Calculated properties

- SnZrBi2Br2, sheet: DFT (PBEsol) calculated Eg 0.0 eV